{"formula": "initially clean asymmetric-dimer Ge(100)-p(2×2) with Cl added to a coverage of 12.5 × 10¹⁴ atoms/cm²", "case": "recoil ejection of GeCl2 from the surface, single 3.313 eV recoil event, entire GeCl2 fragment knocked perpendicularly away from the surface, initially held by 2 Ge–Ge bonds with its Ge atom 1.46 Å lower than the highest atom, lateral cell area 1.28 nm², 0 K", "xc": "r²SCAN molecular dynamics", "local moment μ(GeCl2) (within atomic spheres, t = 386.46 fs) [Bohr magnetons]": 0.03, "local moment μ(GeCl2) (within atomic spheres, t = 493.64 fs) [Bohr magnetons]": 0.00, "local moment μ(GeCl2) (within atomic spheres, t = 605.27 fs) [Bohr magnetons]": 0.00}